{"formula": "(0 1 0)-oriented monoclinic CdO3SnZn surface", "sg": "P21/m", "case": "4.4 Å thick film", "xc": "LDA", "remark": "doubtful: it includes the strain energy of another functional's geometry", "surface energy γ [J/m²]": 0.91}
{"formula": "In3AsS2", "sg": "Immm", "case": "(001) surface, 11.9 Å film", "xc": "LDA", "remark": "doubtful: it includes the strain energy of another functional's geometry", "surface energy γ [J/m²]": 0.67}
{"formula": "WRh", "sg": "Pmma", "case": "(100) surface, 11.0 Å film", "xc": "r²SCAN", "surface energy γ [J/m²]": 2.64}
{"formula": "(11-20)-oriented rhombohedral Pb4SSe2Te surface", "sg": "R3m", "case": "10.8 Å thick film", "xc": "r²SCAN", "surface energy γ [J/m²]": 0.39}
{"formula": "(11-20)-oriented trigonal AuInSb2 surface", "sg": "P3m1", "case": "6.4 Å thick film", "xc": "r2SCAN+D4", "remark": "doubtful: it includes the strain energy of another functional's geometry", "surface energy γ [J/m²]": 0.34}
{"formula": "BaCuAs", "sg": "I41md", "case": "(100) surface, 6.6 Å film", "xc": "r2SCAN+D3(BJ)+SOC", "remark": "doubtful: it includes the strain energy of another functional's geometry", "surface energy γ [J/m²]": 1.12}
{"formula": "(1 1 0)-oriented tetragonal Ga5La4Y surface", "sg": "P4/mmm", "case": "5.2 Å thick film", "xc": "r²SCAN", "surface energy γ [J/m²]": 0.89}
{"formula": "(10-10)-oriented rhombohedral Hf2Rh4ScZn surface", "sg": "R-3m", "case": "5.2 Å thick film", "xc": "MACE-MPA-0 (machine-learned potential)", "surface energy γ [J/m²]": 1.72}